When LuNi2Si2 [#139] (structure optimized with r2SCAN) is calculated with HSE06, the ballistic conductance per area (across the (001) plane) is 0.906 ×10¹⁵ S/m², the ballistic conductance per area (across the (100) plane) is 0.689 ×10¹⁵ S/m², the ballistic conductance per area (across the (110) plane) is 0.655 ×10¹⁵ S/m², the ballistic conductance per area (across the (101) plane) is 0.742 ×10¹⁵ S/m² and the ballistic conductance per area (across the (111) plane) is 0.686 ×10¹⁵ S/m².
When an N atom (bonded to 2 C and Hf, and to Ru of the surface) of intact adsorbed HfCp(NMe2)3 on Ru(0001) with a quarter monolayer of atomic oxygen adsorbed at hcp hollows in a (2×2) arrangement (adsorption density 0.99 nm⁻²) is calculated with r2SCAN on r2SCAN+rVV10 geometries, the Bader charge of N (ground state) is -1.16 e, the Bader charge of N (with the core hole, counting its charge) is -1.16 e and the adsorbate's gain of Bader electrons with the core hole (which overstates the charge transfer) is 0.61.
When the Mo_i defect in HfO2 [#29] (at the global minimum of its migration energy profile) is calculated with r2SCAN (remark: a rival form or path lies close; not checked against measurements), the lowest principal value of the elastic dipole (positive if it expands the crystal) (charge +2, Fermi level at the valence band top) is 15.4 eV, the middle principal value of the elastic dipole (positive if it expands the crystal) (charge +2, Fermi level at the valence band top) is 22.5 eV and the highest principal value of the elastic dipole (positive if it expands the crystal) (charge +2, Fermi level at the valence band top) is 27.1 eV.
When the gas-phase protolysis WCl5 + HCOOH → W(HCOO)Cl4 + HCl is calculated with transition-state theory with Eckart tunneling on r2SCAN-D4//ωB97X-D3(BJ) (remark: the same calculation in ωB97M-V missed its lab check on rates; strong spin-orbit coupling is left out), the log10 of the rate constant in cm³ molecule⁻¹ s⁻¹ (100 °C, high-pressure limit) is -14.7, the log10 of the rate constant in cm³ molecule⁻¹ s⁻¹ (200 °C, high-pressure limit) is -14.4, the log10 of the rate constant in cm³ molecule⁻¹ s⁻¹ (300 °C, high-pressure limit) is -14.2 and the log10 of the rate constant in cm³ molecule⁻¹ s⁻¹ (400 °C, high-pressure limit) is -14.1.